First-principles data

Within rev-vdW-DF2, NHNH adsorbed on the Ru(0001) surface precovered with 9.8 × 10^14 F atoms/cm² (supercell area of 1.02 nm²) is found to have a shortest N–Ru bond length between adsorbate and surface of 2.08 angstrom, a r(N–H) within the adsorbate of 1.04 angstrom and an internal N-N bond length of the adsorbate of 1.34 angstrom.